compound & symmetry & system & theory & remark & result \\
\hline
BuNH2 adsorbed on bare Co(0001) & - & coverage 1.19 per nm², intact & r2SCAN+rVV10 & - & net Bader charge on the adsorbate 0.04 e; work function change on adsorption -1.37 eV; magnitude of the adsorbate's Hirshfeld spin moment 0.07 μB \\
atomic C adsorbate/Ir(111) system & - & - & rev-vdW-DF2 & - & net Bader charge on the adsorbate -0.46 e; work function change on adsorption (one adsorbate per 1.03 nm²) 0.03 eV; highest harmonic wavenumber of the adsorbate 588 cm-1 \\
c-Si & - & Mn$_\text{Si}$, charge 0, spin 3/2, about C3v symmetry, nucleus: Si with 3 Si at 2.33 to 2.34 Å and 1 Mn at 2.42 Å, 2.42 Å from the atom with the most spin & DFT-HSE06 & may be spin-contaminated & net spin on the atom (in its Voronoi cell) 0.001 electrons; net s spin on the atom (in its PAW sphere) -0.007 electrons; net p spin on the atom (in its PAW sphere) -0.018 electrons; net d spin on the atom (in its PAW sphere) 0.003 electrons \\
a single Cu adatom on bare AlN(10-10) & - & - & transition-state theory on HSE06//r2SCAN+rVV10 with r2SCAN+rVV10's prefactor & the same calculation in r2SCAN+rVV10 missed its lab check on barriers & rate per path of hopping in the easiest direction (25 °C) 850 s⁻¹; rate per path of hopping in the easiest direction (100 °C) 77000 s⁻¹; rate per path of hopping in the easiest direction (250 °C) 1.3e+07 s⁻¹; rate per path of hopping in the easiest direction (400 °C) 2.2e+08 s⁻¹ \\
Ag$_2$CaGe$_2$ & I4/mmm & r2SCAN lattice parameters and atomic positions & r2SCAN + spin-orbit coupling & - & ballistic conductance per area (across the (001) plane) 0.557 ×10¹⁵ S/m²; ballistic conductance per area (across the (100) plane) 0.422 ×10¹⁵ S/m²; ballistic conductance per area (across the (110) plane) 0.441 ×10¹⁵ S/m²; ballistic conductance per area (across the (101) plane) 0.450 ×10¹⁵ S/m²; ballistic conductance per area (across the (111) plane) 0.445 ×10¹⁵ S/m² \\
Ge (Fd-3m) with Bi on 1.85% of the Ge sites (8.1×10²⁰ cm⁻³) & - & periodic array of neutral dopants, at the undoped r2SCAN lattice, no spin-orbit coupling, conduction band edge taken at L & TASK on r2SCAN geometries & the same calculation in HSE06 missed its lab check; the band edge that is followed isn't the host's outermost in this method & calculated change in the band gap on doping (between the host-like band edges) -0.065 eV \\
the reaction cymene* + O* → cyclo[C(C(CH3)2)CHCHC(CH3)CHCH]* + OH* on Ru(0001) & - & cymene: p-cymene & optB88-vdW//rev-vdW-DF2 & the same calculation in rev-vdW-DF2 missed its lab check & activation barrier from the separately adsorbed reactants 1.37 eV \\
monoclinic HfO$_2$ & - & Re$_\text{Hf}$, ground-state configuration in each charge state & DFT-HSE06 & the supercell may bias an open shell's anisotropy; not checked against measurements & transition level above the valence band top at a hydrostatic volume change of -1.5% (0/-1) 4.695 eV; transition level above the valence band top at a hydrostatic volume change of +1.5% (0/-1) 4.618 eV; transition level above the valence band top at -2% biaxial strain in the (001) plane (0/-1) 4.807 eV; transition level above the valence band top at +2% biaxial strain in the (001) plane (0/-1) 4.523 eV; transition level above the valence band top at -1% strain under uniaxial stress along [100] (0/-1) 4.701 eV; transition level above the valence band top at +1% strain under uniaxial stress along [100] (0/-1) 4.594 eV \\
a-InGaZnO$_4$ cooled at a rate of 270 × 10¹² K/s & - & O atom (bonded to 2 Ga and 2 Zn at 1.84 to 2.26 Å), sample 8, generated by quenching, no defect introduced & LAK on r2SCAN geometries & such values missed their lab check; a learned potential made the glass & quadrupole coupling C_Q of ¹⁷O -3.13 MHz \\
cyclo[CH(SiCl)CHCHCHCH](ads) → C5H5(ads) + SiCl(ads) over Si-terminated NbSi$_2$ (10-12) & - & - & r2SCAN+rVV10//rev-vdW-DF2 & not checked against measurements & reaction energy (each species adsorbed separately) -0.44 eV \\
Al substituting for Ni at the Σ3 (111)[1-10] symmetric tilt grain boundary in CsCl-type NiAl & - & 1.76 solute atoms per nm² & DFT-PBEsol & not checked against measurements & segregation energy from the same sort of site in bulk NiAl (negative if bound) (most stable site) -0.71 eV \\
AlRu & Pm-3m & (111) cleavage, cleavage between adjacent Ru and Al planes spaced 0.86 Å apart & DFT-r2SCAN & r2SCAN probably overstates the clean faces' magnetism & rigid separation energy (at a rigid opening of 1.05 Å) 3.083 J/m²; rigid separation energy (at a rigid opening of 1.4 Å) 4.041 J/m²; rigid separation energy (at a rigid opening of 1.9 Å) 4.999 J/m²; rigid separation energy (at a rigid opening of 2.6 Å) 5.752 J/m²; rigid separation energy (at a rigid opening of 3.6 Å) 6.160 J/m²; rigid separation energy (rigidly separated, far apart) 6.292 J/m² \\
Al (single atom) / free-standing 1L h-BN with one V_N & - & at its adsorption site for approach from above, sheet supercell of 71 atoms & HSE06+rVV10 on r2SCAN+rVV10 geometries & - & highest filled level relative to the vacuum (on the atom's side) -4.72 eV; lowest empty level relative to the vacuum (on the atom's side) -2.40 eV \\
metathesis reaction NbCl$_5$ + SiH$_2$I$_2$ → NbCl$_4$I + SiH$_2$ClI in the gas phase & - & - & transition-state theory with Eckart tunneling on PBE0-D3(BJ)//ωB97X-D3(BJ) & not checked against measurements & log10 of the rate constant in cm³ molecule⁻¹ s⁻¹ (100 °C, high-pressure limit) -23.9; log10 of the rate constant in cm³ molecule⁻¹ s⁻¹ (200 °C, high-pressure limit) -22.1; log10 of the rate constant in cm³ molecule⁻¹ s⁻¹ (300 °C, high-pressure limit) -20.9; log10 of the rate constant in cm³ molecule⁻¹ s⁻¹ (400 °C, high-pressure limit) -20.0 \\
cerium-doped HfO$_2$ in the polar Pca2_1 phase, Ce on 6.25% of cation sites & - & (111) thin film, in-plane biaxial strain +3%, one Hf$_{30}$Ce$_2$O$_{64}$ quasirandom supercell, homogeneous ferroelectric switching with the path passing through the tetragonal polymorph & r2SCAN+rVV10 & not checked against measurements; the tetragonal structure is distorted & switching barrier 34.1 meV per formula unit; energy of the reversed state relative to the start, with the dopants left in place -5.6 meV per formula unit; spontaneous polarization (half the charge switched along c) 41.9 μC/cm²; spontaneous polarization (normal to the film) 23.6 μC/cm² \\
Ti(NH)I$_2$(ads) → Ti(NH)I(ads) + I(ads) on TiN(100) with mixed N/Ti termination & - & - & r2SCAN+rVV10//rev-vdW-DF2 & this method puts whole depositions too far uphill & reaction energy (each species adsorbed separately) 0.69 eV \\
N on O's site in amorphous In-Ga-Zn oxide (In:Ga:Zn = 3:1:1) & - & at an O site originally bonded to Ga at 2.00 Å, In at 2.19 Å, In at 2.32 Å, In at 2.34 Å & HSE06 (relaxed in HSE06) & a learned potential made the glass; not checked against measurements, and a related check on crystals missed; the RPA puts such levels lower in energy; one site in one model & transition level below conduction band (+1/-1) 0.81 eV \\
the gas-phase dissociative electron attachment e⁻ + PtCl(CO)2 → Pt(CO)2 + Cl⁻ & - & - & B2GP-PLYP-D3(BJ)//ωB97X-D3(BJ) & not checked against measurements & thermochemical threshold energy at 0 K -1.59 eV \\
gas-phase reaction Ir(allyl)(CO)2 → Ir(CO)2 + allyl & - & - & PBE0-D3(BJ) & not checked against measurements; spin-orbit coupling is treated only roughly & bond dissociation enthalpy at 298 K 333.3 kJ/mol; reaction entropy at 298 K and 1 bar 175 J/(mol K) \\
am-Ga$_2$O$_3$ & - & O atom (neighbours Ga at 1.90 Å (which has 5 O), Ga at 1.97 Å (3 O), Ga at 2.17 Å (5 O); 3.02 Å from the defect) at interstitial H (charge -1; as H on metal; nearest metals Ga at 1.5 Å, Ga at 2.3 Å, Ga at 3.0 Å, Ga at 3.4 Å and Ga at 3.5 Å) & HSE06 on r2SCAN geometries & such values missed their lab check; a learned potential made the glass; usually not the lowest form at this charge; includes a lasting rearrangement of the glass & quadrupole coupling C_Q of ¹⁷O 3.90 MHz; field-gradient asymmetry η 0.53 \\
reactant complex of the gas-phase reaction Zr(N(CH3)2)4 + cyclo[NHSiH2NHSiH2] → Zr(cyclo[NSiH2NHSiH2])(N(CH3)2)3 + HN(CH3)2 & - & singlet; second reactant: a molecular model of a silazane ring of two Si; surface modeled: silicon nitride & PW6B95-D3(BJ)//ωB97X-D3(BJ) & not checked against measurements; a structure keeps a stray imaginary mode & enthalpy at 298 K relative to the separated reactants -85.6 kJ/mol \\
B1 MgO & - & H$_\text{i}$–H$_\text{i}$, charge -1, spin 1/2, about D2h symmetry, nucleus: Mg with 6 O at 2.05 to 2.12 Å, 3.88 Å from the atom with the most spin, mean of 4 alike & DD-PBE0 on HSE06 geometries & this charge is never the stable one; the isotropic part lacks core polarization & isotropic ²⁵Mg hyperfine coupling a -0.44 MHz; axial ²⁵Mg hyperfine coupling b (A∥ = a + 2b) -0.09 MHz \\
MeNH2 adsorbed on hydroxylated anatase TiO2(001), with 4.7 terminal OH per nm² & - & coverage 0.78 per nm², intact & r2SCAN+rVV10 & the real surface's reconstruction is left out; at best metastable, as a reacted form is lower in r2SCAN+rVV10 & shortest bond from adsorbate N to surface Ti 2.24 Å; largest change in C-N bond length on adsorption 0.010 Å; largest change in C-H bond length on adsorption -0.008 Å; largest change in N-H bond length on adsorption 0.004 Å \\
clean Mo(110) surface & - & reaction nPrCOOH → C4H7O* + O* + H* (in which further bonds part too; nPrCOOH = butanoic acid), supercell area of 1.12 nm² & optB88-vdW//r2SCAN+rVV10 & not checked against measurements; other bonds change too & reaction energy (from the separated reactants to the adsorbed products) -4.25 eV \\
hydroxylated tetragonal SrTiO3(001), SrO-ended, with 3.3 OH that bridge two Sr and 3.3 lattice OH per nm² & - & etch step *Sr + *OH + HF(g) → *Sr-F + H2O(g) (HF turning OH into H2O, with its F going to Sr), cell area 1.21 nm² & ωB97M-V//r2SCAN+rVV10 & not checked against measurements; the surface is metastable, as it has a lower form & reaction energy (from the separated reactants to the separated products) -0.07 eV; reaction energy (from the separated reactants to the separated products, at the best site found) -0.79 eV; reaction energy (from the separated reactants to the adsorbed products, before desorption) -1.36 eV \\
cluster of 4 Ni atoms on a MoSe$_2$ monolayer & - & unreacted with the surface & r2SCAN+rVV10 & this method missed its lab check; rests on an intact structure that is metastable against reacting with the surface & energy of the heaped or upright form less the flat-lying form -0.50 eV \\
gas-phase oxidative addition IrCp(CO) + CH3OH → IrH(CH3O)Cp(CO) & - & - & ωB97X-D3(BJ) & - & Hirshfeld charge on the Ir in the product 0.21 e \\
amorphous In-Ga-Zn-O (In:Ga:Zn = 2:1:1) & - & O atom (bonded to 3 In and 1 Ga; 3.77 Å from the defect) at interstitial H (charge +1; as a hydroxyl; nearest metals Ga at 2.5 Å, In at 2.6 Å, In at 2.6 Å, Zn at 2.8 Å and In at 2.9 Å) & LAK on r2SCAN geometries & such values missed their lab check; a learned potential made the glass & quadrupole coupling C_Q of ¹⁷O 2.43 MHz \\
neutral Ga–P bond hydrolysis in Ga(OH)$_2$(H$_2$O)–PH$_2$ (GaP cluster model) in water & - & no further explicit waters, etchant at 1 mol/L, hydrolysis & DLPNO-CCSD(T)/CBS//B3LYP-D4 plus ωB97M-V/SMD solvation & this method missed its lab check; includes the metal's uptake of water; the metal may hold too few waters & Gibbs energy of the reactant complex relative to the separated reactants (25 °C) 7.8 kJ/mol; Gibbs energy of the first transition state relative to the separated reactants (2 H transfers, 25 °C) 92.4 kJ/mol; Gibbs energy of the intermediate relative to the separated reactants (with the bond whole and no new group other than water on the metal, 25 °C) 17.2 kJ/mol; Gibbs energy of the product complex relative to the separated reactants (25 °C) 7.1 kJ/mol \\
bilayer of WSSe (S-W-Se from the bottom) on MoSSe (S-Mo-Se from the bottom) in AbA AcA stacking & - & stacking listed bottom to top, anions in uppercase, layers strained to a common in-plane lattice constant & r2SCAN+rVV10 & not checked against measurements & energy relative to AbA BaB stacking 69.18 meV per unit cell; interlayer spacing between the facing atomic planes 3.767 Å; electrostatic potential step (vacuum above minus below) 1427.3 mV \\
(100) TiO$_2$/GeO$_2$ SL (anatase) & - & 1 and 1 cation planes in turn, stress-free, space group P21/m, the ideal anatase cell's axes, single domain at 0 K and fixed strain & DFT (LDA) & the same calculation in r2SCAN+rVV10 missed its lab check & permittivity between fields of ±1 MV/cm (normal to the layers) 18.4; polarization induced by 1 MV/cm (normal to the layers) 1.54 μC/cm²; energy density stored at 1 MV/cm (normal to the layers) 0.77 J/cm³ \\
clean Cu(111) surface & - & band of the antisymmetric C-H stretch of CH2 bonded to C and S (mixed with the antisymmetric C-H stretch of CH3 bonded to C; one mode per cell) at the reacting site after the step EtSH → SEt* + H* (EtSH dissociates at a bond to H), simulation cell of 0.9 nm² & DFT-PBEsol & such values missed their lab check in r2SCAN+rVV10; the product may have lower forms & harmonic wavenumber 3006 cm-1 \\